| formula | system | method | remark | result |
|---|---|---|---|---|
| RhAl (CsCl type) (1 0 0) APB, Rh-rich, displacement vector 1/2[1 -1 1] | - | RPBE | not checked against measurements | antiphase boundary energy (at the chemical potential of elemental Al) 3.945 J/m² |
| fluorinated α-Al2O3(0001), with 5.1 terminal F and 5.1 bridging F per nm² | etch step *AlF2 + HF(g) → *AlF2-F + H (on 1 O) (HF splitting its H-F bond), 1.37 nm² supercell | r2SCAN+rVV10 | other bonds change too; the product isn't quite the equation's | zero-point correction to the reaction energy (from the separated reactants to the product) 0.12 eV |